First-principles data

| crystal | space group | theory | nearest neighbours (Ni–Ni) [Å] | nearest neighbours (Ni–Ga) [Å] |
|---|---|---|---|---|
| Ni3Ga | No. 194 | DFT-r2SCAN | 2.48 | 2.50 |